Crystal & Space group & Case & Method & Remark & Result \\
\hline
amorphous In-Ga-Zn-O (In:Ga:Zn = 2:1:1) & - & In atom (bonded to 6 O; 3.66 Å from the defect) at an O vacancy (charge 0; the missing O was bonded to 2 In, 1 Ga and 1 Zn; nearest metals Ga at 2.2 Å, Zn at 2.2 Å, In at 2.3 Å, In at 2.6 Å and In at 3.0 Å) & HSE06 on r2SCAN geometries & such values missed their lab check, which had only other elements; a learned potential made the glass; includes a lasting rearrangement of the glass & ¹¹⁵In NMR quadrupolar coupling parameter C_Q 210 MHz \\
Si0.5Ge0.5(100)-(2×1), with one Cl on each dimer atom & - & etch step (*Si)SiCl3 + HCl(g) → *SiH + SiCl4(g) (HCl breaking the last Si-Si back bond; once the site has reacted with 2 HCl), at the Si that starts bonded to Cl at 2.04, Cl at 2.04, Cl at 2.04 and Si at 2.38 Å, whose 2.38 Å bond breaks, 1.22 nm² cell & transition-state theory on RPBE//r2SCAN+rVV10 & r2SCAN+rVV10 missed its lab check on barriers; a higher saddle may lie on the way; a lower path may exist; includes the strain of a crowded layer; one random arrangement of the alloy & base-10 logarithm of the reaction rate in s⁻¹ per unoccupied site, starting from the gaseous reactant at 1 Torr and 25 °C -34.8; base-10 logarithm of the reaction rate in s⁻¹ per unoccupied site, starting from the gaseous reactant at 1 Torr and 250 °C -18.6; base-10 logarithm of the reaction rate in s⁻¹ per unoccupied site, starting from the gaseous reactant at 1 Torr and 600 °C -9.8 \\
bare p(2×2) buckled-dimer (100) surface of germanium modified by adding 4.7 fluorine atoms per square nanometer & - & recoil ejection of GeF from the surface, 1.28 nm² cell, 0 K, one simulation of a 6.046 eV kick along the outward normal to the whole GeF unit, which is anchored by 3 Ge-Ge bonds and whose Ge sits 1.64 Å below the top atom & r2SCAN molecular dynamics & - & kinetic energy of the GeF centre-of-mass motion normal to the surface after 15.45 fs 5.25 eV; kinetic energy of the GeF centre-of-mass motion normal to the surface after 32.18 fs 3.64 eV; kinetic energy of the GeF centre-of-mass motion normal to the surface after 51.3 fs 2.54 eV; kinetic energy of the GeF centre-of-mass motion normal to the surface after 74.18 fs 2.01 eV; kinetic energy of the GeF centre-of-mass motion normal to the surface after 100.33 fs 1.54 eV; kinetic energy of the GeF centre-of-mass motion normal to the surface after 129.75 fs 1.09 eV \\
Ni$_{3}$Si & Pm$\bar{3}$m, no. 221 & potassium diffusion by exchange with a vacancy, Ni-site species + V_Ni pair, chemical-potential range cut off by elemental precipitation or spontaneous vacancies, stability against other compounds not imposed & PBEsol on r2SCAN geometries & the same calculation in r2SCAN missed its lab check; diffusion in real samples may be far faster & Q with thermal equilibrium vacancies (Ni-rich limit) 2.22 eV; Q with thermal equilibrium vacancies (Si-rich limit) 1.51 eV \\